Calculated properties

MnCo4In3 (R-3m), +1.5% (0001) biaxial strain, out-of-plane dimension fixed | PBEsol | total magnetic moment per atom 0.70 μB per atom
NpGa3 (Pm-3m) | r2SCAN | total magnetic moment per atom 0.00 μB per atom
CoN (Fm-3m) | rSCAN | total magnetic moment per atom 0.00 μB per atom
NiRhF6 (P312) | HSEsol | total magnetic moment per atom 0.38 μB per atom
ordered Cs0.5Rb0.5VF4 (P4/nmm) | r2SCAN | total magnetic moment per atom 0.00 μB per atom
RbMgCrCl6 (P312) | SCAN | total magnetic moment per atom 0.33 μB per atom
Sr8Ir4CoPd3 (R3m) | HSE06 | total magnetic moment per atom 0.12 μB per atom
Fe2Ni9Pb (P4/mmm) | PBEsol | total magnetic moment per atom 0.85 μB per atom